First-principles data

DFT-PBEsol gives the band of the Si-O stretch of OH bonded to Si (mixed with the bend of OH bonded to Si; the highest in wavenumber of 3 such; one mode per cell) at the reacting site after the step O-SiHCl2* + H2O → O-SiHCl(OH)* + HCl (earlier: SiHCl3 binds at O-H and loses Cl as HCl) on amorphous SiO2 with 4.1 OH per nm² (1.5 nm² cell) (remark: such values missed their lab check in r2SCAN+rVV10; one small patch, and a learned potential made the glass; the product may have lower forms) a harmonic vibrational frequency of 1031 cm^-1.